DFT results

According to r2SCAN+rVV10, (0001)-oriented wurtzite AlN between short-circuited tantalum-terminated TaC(111) electrodes (t_FE = 8 cation layers, TaC (rock salt) strained to the FE, abrupt interfaces, single domain) (remark: not checked against measurements) has a through-thickness electric field in the film (positive along P, negative against it) of -5.0 MV/cm.
According to PW6B95-D3(BJ)//ωB97X-D3(BJ), the reactant complex of the gas-phase ligand exchange SiBr4 + AlCl3 → SiBr3Cl + AlBrCl2 (singlet) (remark: not checked against measurements) has a H(298 K) − ΣH(free reactants, 298 K) of -38.5 kJ/mol.
According to RPBE//rev-vdW-DF2, Rh(111) with adsorbed CF2 (remark: the same calculation in rev-vdW-DF2 missed its lab check) has a formation energy referenced to gas-phase HF, CH4 and H2 of 2.63 eV.
At the r2SCAN ΔSCF on r2SCAN+rVV10 geometries level, a C atom (in C8H24N4Ta; bonded to 3 H and N; one of 8 alike) of the adsorbed product of the step Ta(NMe2)5 → Ta(NMe2)4* + NMe2* on bare a-InGaZnO4 (coverage 0.86 × 10¹⁴ cm⁻²) (remark: not checked against measurements; one small patch, and a learned potential made the glass; the product may have lower forms) shows a core-level C 1s binding-energy shift (relative to C bonded to 3 H and N in gaseous Ta(NMe2)5) of 0.48 eV, an initial-state part of the C 1s shift (relative to C bonded to 3 H and N in gaseous Ta(NMe2)5) of 1.63 eV and a final-state (screening) part of the C 1s shift (relative to C bonded to 3 H and N in gaseous Ta(NMe2)5) of -1.15 eV.
According to rev-vdW-DF2, the reaction iPr-dad* → CH3CH(CH2)NCHCHNCH(CH3)CH3* + H* on Ni-terminated δ-Ni2Si(100) (axes b < a < c) (iPr-dad: 1,4-diisopropyl-1,4-diazabutadiene) (remark: this method missed its lab check) has an energy barrier for the surface reaction from the adsorbed initial state of 1.18 eV and an E_a,app (from the gas-phase reactant) of -1.50 eV.
According to DD-PBE0 on HSE06 geometries, an Au substitutional on Zn in B4 zinc(II) oxide (q = +2, S = 1/2, approximate Cs symmetry) has a total spin population on the Au atoms of 0.21 electrons, a total spin population on the O atoms of 0.76 electrons and a total spin population on the Zn atoms of 0.03 electrons.
According to rev-vdW-DF2//r2SCAN+rVV10, H2 adsorbed on a full inhibitor layer of pivalic acid (bound by tBuCOOH + OH* → C5H9O2* + H2O; 3.6 per nm²) on a-Al2O3 with a surface OH coverage of 7.2 per nm² (A = 1.11 nm² per cell) (remark: r2SCAN+rVV10 missed its lab check on layers' densities and losses; one patch of a glass that a learned potential made; the slab has a lower form) has a molecular ΔE_ads (negative for binding) of -0.05 eV.
At the scalar-relativistic MP2 level, an isolated pair of neutral Kr and Te atoms (lowest electronic state found, relative to the separate atoms) (remark: not checked against measurements) shows a potential energy of interaction with the atoms 1.5 Å apart of 35.86 eV, a potential energy of interaction with the atoms 1.6 Å apart of 24.59 eV, a potential energy of interaction with the atoms 1.8 Å apart of 11.50 eV, a potential energy of interaction with the atoms 2 Å apart of 5.437 eV, a potential energy of interaction with the atoms 2.2 Å apart of 2.731 eV and a potential energy of interaction with the atoms 2.4 Å apart of 1.605 eV.
At the LDA level, w-AlN:Sc with Sc at 25% of cation sites, filling adjacent (0001) cation layers successively (monodomain state, Al36Sc12N48 cell at its equilibrium lattice parameters) shows a piezoelectric charge coefficient (d33) of 8.3 pm/V, a piezoelectric charge coefficient (d31) of -3.5 pm/V, a piezoelectric charge coefficient (d15) of -6.7 pm/V and an effective d33,f of a film clamped by its substrate, along c of 5.37 pm/V.
According to HSE06-D3//r2SCAN+rVV10, NH3 on H-terminated Si(111), all top-layer Si dangling bonds capped by H (coverage 0.87 × 10¹⁴ cm⁻², molecular state) (remark: not checked against measurements) has an adsorbate binding energy E_b (more negative = stronger binding) of -0.13 eV.
At the harmonic transition-state theory on r2SCAN+rVV10//rev-vdW-DF2 level, the reaction N2H4* + F* → NH2NH* + HF* on Mo(110) precovered with 7.1 F per nm² (in-plane cell area 1.12 nm²) (remark: the same calculation in rev-vdW-DF2 missed its lab check on clean surfaces' barriers; the layer rearranges into a higher form than its reference, and a lower one may exist) shows a log10 of the forward rate constant in s⁻¹ at 200 °C, per site at unit coverages of 5.7, a log10 of the forward rate constant in s⁻¹ at 300 °C, per site at unit coverages of 6.9 and a log10 of the forward rate constant in s⁻¹ at 400 °C, per site at unit coverages of 7.8.
According to transition-state theory on r2SCAN+rVV10, the reaction Mo(C6H6)2 → C12H11Mo* + H* (by C-H scission) on bare Co(0001) (0.84 nm² cell, gas at 10 Pa) (remark: this method missed its lab check on sticking probabilities; a higher saddle may lie on the way; crowded by its periodic images; the adsorbed molecule has a nearly broken bond) has an Arrhenius parameter E_a for the rate constant from the adsorbed state at 250 °C of 0.52 eV, a log10 of the pre-exponential factor for the reaction from the adsorbed state in s⁻¹ at 250 °C of 12.4 and a log10 of the rate constant from the adsorbed state in s⁻¹ at 250 °C of 7.4.
At the r2SCAN level, a H substitutional on O in B-niobia (C2/c, #15) (site 8f (2 × Nb, mean bond length 1.94 Å)) shows a net atomic charge of H from Bader analysis, defect charge state +1 of -0.51 e.
At the r2SCAN+rVV10//rev-vdW-DF2 level, the reaction Ru(C6H6)(tmm)(g) + 8 N2O(g) → Ru(s) + C6H6(g) + 4 CO2(g) + 3 H2(g) + 8 N2(g) (tmm: trimethylenemethane) (remark: this method missed its lab check, putting depositions too far uphill) shows a reaction energy (electronic) of -20.24 eV, a Gibbs reaction energy at 200 °C, all gases at 1 bar each of -25.74 eV, a Gibbs reaction energy at 300 °C, all gases at 1 bar each of -26.70 eV and a Gibbs reaction energy at 400 °C, all gases at 1 bar each of -27.69 eV.
At the r2SCAN+rVV10 level, the reaction HfCl4 → HfCl3* + Cl* (dissociative adsorption) on bare GaAs(110) (1.35 nm² cell) shows a ZPE correction to the activation barrier, relative to the adsorbed state of 0.00 eV, a ZPE contribution to the saddle-point energy relative to the separated reactants of 0.01 eV, a zero-point correction to E_ads before reaction of 0.01 eV and a zero-point vibrational contribution to the energy of reaction, with the separated reactants as the zero of energy and the product as the final state of 0.02 eV.
At the r2SCAN level, an O atom (bonded to 2 In and 1 Zn; 2.38 Å from the defect) at interstitial H (charge -1; as H on metal; nearest metals In at 1.8 Å, In at 2.2 Å, Zn at 2.4 Å, In at 2.5 Å and In at 3.1 Å) in amorphous indium gallium zinc oxide with an atomic ratio of In:Ga:Zn = 4:2:3 (remark: such values missed their lab check; a learned potential made the glass; usually not the lowest form at this charge) shows a nuclear quadrupole coupling constant C_Q of ¹⁷O of 5.27 MHz and an electric field gradient asymmetry parameter of 0.04.
According to r2SCAN, Fe diffusion via vacancies in copper (Fm-3m, #225) (Cu-site substitutional–vacancy pair, vacancy also on the Cu site) has a net atomic charge of Fe from Bader analysis, lowest-energy state of 0.47 e, a μ(Fe) in the lowest-energy state of 2.93 Bohr magnetons, a defect relaxation volume in the ground state of -2.3 Å3 and a closest Fe-Cu contact in the lowest-energy structure of 2.53 Å.
At the RPBE//rev-vdW-DF2 level, the reaction H2* → 2 H* on Si-terminated CoSi2(111) precovered with 13.5 Si per nm² (1.12 nm² cell) (remark: not checked against measurements) shows a reaction energy for separately adsorbed reactants and products of -0.66 eV.
At the r2SCAN level, an O atom (bonded to 1 In, 1 Ga and 1 Zn; 2.91 Å from the defect) at an O vacancy holding one H (charge -1; as H on metal; the missing O was bonded to 2 In, 1 Ga and 1 Zn; nearest metals Ga at 1.9 Å, Zn at 1.9 Å, In at 2.1 Å, In at 2.3 Å and In at 3.7 Å) in amorphous indium gallium zinc oxide with an atomic ratio of In:Ga:Zn = 3:1:2 (remark: such values missed their lab check; a learned potential made the glass; metals trap two of the electrons, and in HSE06 such forms are almost never as stable as charge +1) shows a nuclear quadrupole coupling constant C_Q of ¹⁷O of 4.48 MHz and an electric field gradient asymmetry parameter of 0.10.
According to HSE06 (relaxed in HSE06), an interstitial O2 in amorphous InGaZnO_x (In:Ga:Zn = 2:3:1) (site adjoining a void, optimized at q = 0 to O2 of spin multiplicity 3, one O with no M–O bond, the other with a 2.21 Å bond to Zn, ε_F at the CBM, chemical potential set by O2 gas) (remark: a learned potential made the glass; not checked against measurements, and a related check on crystals missed; without dispersion; one site in one model; the glass itself moved as HSE06 relaxed it) has a defect formation energy E^f[X^q] for q = -1 of 0.60 eV and a defect formation energy E^f[X^q] for q = -2 of 0.04 eV.
At the LDA level, rock-salt MgO with 1 Be for Mg in 16 formula units ((001) film at 0% biaxial strain, space group R3m, pseudocubic axes a ≤ b) (remark: not checked against measurements; includes local shifts around the defects) shows an average polar displacement of Mg along a of 0.016 Å, a b component of the average Mg polar displacement of 0.016 Å, a mean Mg polar displacement along the c axis of 0.016 Å and a formal-charge ionic polarization of 10.5 μC/cm².
According to r2SCAN+rVV10, a cluster of 5 Mn atoms on the bare monoclinic HfO2(-111) surface (lowest-energy structure found, unreacted with the surface) (remark: this method missed its lab check; rests on an intact structure that is metastable against reacting with the surface; its magnetic state differs between methods) has an average adatom–adatom binding energy per atom of the cluster, isolated-adatom reference (positive = attractive) of 0.63 eV and a dissociation energy for loss of one atom as an isolated adatom of 0.89 eV.
At the a collision-limit estimate on CCSD(T)//PBE0-D3(BJ) level, the gas-phase reaction SnH3Et → SnH3 + Et (remark: not checked against measurements) shows a log10 of an upper bound on the high-pressure rate constant in s⁻¹ at 200 °C of -11.2, a log10 of an upper bound on the high-pressure rate constant in s⁻¹ at 300 °C of -5.9 and a log10 of an upper bound on the high-pressure rate constant in s⁻¹ at 400 °C of -2.3.
According to HSE06 on r2SCAN geometries, an In atom (bonded to 5 O at 2.10 to 2.19 Å) in amorphous In-Ga-Zn oxide (In:Ga:Zn = 10:1:1) (defect-free, quenched sample 1) (remark: such values missed their lab check, which had only other elements; a learned potential made the glass) has a C_Q (e²qQ/h) of ¹¹⁵In of 202 MHz.